DFT results

Li2SrPbSb2 [P-3m1] was studied in r²SCAN+D3(BJ), where its volume per atom equals 26.2 Å³ per atom.